Q: What does r2SCAN meta-GGA give for Mg5Pd (space group Pmma)?
A: The E_f is -0.24 eV atom⁻¹.

Task: estimate the r2SCAN meta-GGA result for CrCuTi2 (space group P4/mmm).
Answer: E_f -0.01 eV atom⁻¹